formula; case; functional; remark; minimum H(molecule)–Ni(surface) distance [Å]; net Bader charge of the adsorbed molecule [e]
clean NiAl(110); bis(ethylcyclopentadienyl)ruthenium adsorbed, 0.92 nm² surface unit cell; r²SCAN+rVV10; crowded by its periodic images; 2.37; -0.06